DFT results

With r²SCAN, we obtain for a (10-3)-oriented Y4Hf5N10 surface (P2/m) a γ_surf of 1.57 J/m².

Calculations on a (132)-oriented Sc4WRu5 surface (P4/m) with r²SCAN yield a γ_surf of 2.45 J/m².

With r²SCAN, we obtain for the (001) surface of MoC (Immm) a γ_surf of 2.38 J/m².

Calculations on a (102)-oriented ordered Ga0.25Al0.75N surface (I-42m) with r²SCAN yield a γ_surf of 2.40 J/m².

With r²SCAN, we obtain for a (112)-oriented CuAlBPN4 surface (I-4) (remark: may be polar) a γ_surf of 2.13 J/m².

With r²SCAN, we obtain for a (001)-oriented surface of CuSeO4 (copper selenate) (P-1) a γ_surf of 0.09 J/m².

With r²SCAN, we obtain for a (101)-oriented Sc6Nb2C7 surface (C2) a γ_surf of 1.63 J/m².

Calculations on the (001) surface of LaSbTe (P4/nmm) with r2SCAN+rVV10 yield a γ_surf of 0.48 J/m².

Calculations on the (111) surface of CuSc5O8 (C2) with r²SCAN yield a γ_surf of 1.06 J/m².

Calculations on the (1-11) surface of Gd16Si8O37 (P1) with r²SCAN yield a γ_surf of 1.13 J/m².

With r²SCAN, we obtain for a (102)-oriented Li2ZnF4 surface (P4_122) a γ_surf of 0.65 J/m².

With r²SCAN, we obtain for a (001)-oriented Hf2TaN2 surface (P4/nmm) a γ_surf of 1.46 J/m².

With r2SCAN+rVV10, we obtain for a (010)-oriented surface of C (carbon) (Immm) a γ_surf of 0.12 J/m². Experimentally, C (graphite, P63/mmc) has a mean surface energy of 0.11 J/m² (powder).

With r²SCAN, we obtain for a (105)-oriented surface of NaBiS2 (sodium bismuth sulfide) (I4_1/amd) a γ_surf of 0.33 J/m².

With r²SCAN, we obtain for a (120)-oriented wurtz-stannite Cu2CdSiS4 surface a γ_surf of 0.31 J/m².

With r2SCAN+rVV10, we obtain for a (01-11)-oriented Na6BiS2 surface (P-3m1) a γ_surf of 0.30 J/m².